Computed values

Formula, System, Theory, Remark, Electron energy at the peak of the ionization cross section [eV]
gaseous AlCl2(NH2), name: amidodichloroaluminium, binary-encounter-Bethe (BEB) theory on G0W0 levels//ωB97X-D3(BJ), not checked against measurements, 69
gaseous AlH(OH)2, name: hydridodihydroxoaluminium, binary-encounter-Bethe (BEB) theory on G0W0 levels//ωB97X-D3(BJ), not checked against measurements, 82
gaseous Se(NHMe)(NEtMe), name: (ethylmethylamido)(methylamido)selenium, binary-encounter-Bethe (BEB) theory on Hartree-Fock orbitals with an ωB97M-V threshold, not checked against measurements, 73
gaseous InH2(OH), name: dihydrido(hydroxo)indium, binary-encounter-Bethe (BEB) theory on G0W0 levels//ωB97X-D3(BJ), not checked against measurements, 84
gaseous Ga(OSiH3), name: (siloxo)gallium, binary-encounter-Bethe (BEB) theory on G0W0 levels//ωB97X-D3(BJ), not checked against measurements, 73
gaseous ZnH(NH2), name: amidohydridozinc, binary-encounter-Bethe (BEB) theory on G0W0 levels//ωB97X-D3(BJ), not checked against measurements, 86
gaseous S(NHMe)(NEtMe), name: (ethylmethylamido)(methylamido)sulfur, binary-encounter-Bethe (BEB) theory on Hartree-Fock orbitals with an ωB97M-V threshold, not checked against measurements, 74
gaseous Sn(OH)3, name: trihydroxotin, binary-encounter-Bethe (BEB) theory on G0W0 levels//ωB97X-D3(BJ), not checked against measurements, 82
gaseous POCl2, name: dichlorooxophosphorus, binary-encounter-Bethe (BEB) theory on G0W0 levels//ωB97X-D3(BJ), not checked against measurements, 76
gaseous Mg(NH2)(OiPr), name: amido(isopropoxo)magnesium, binary-encounter-Bethe (BEB) theory on G0W0 levels//ωB97X-D3(BJ), not checked against measurements, 72
gaseous Te(OiPr)2, name: diisopropoxotellurium, binary-encounter-Bethe (BEB) theory on Hartree-Fock orbitals with an ωB97M-V threshold, not checked against measurements, 76
gaseous GeH2Ph, name: dihydrido(phenyl)germanium, binary-encounter-Bethe (BEB) theory on G0W0 levels//ωB97X-D3(BJ), not checked against measurements, 66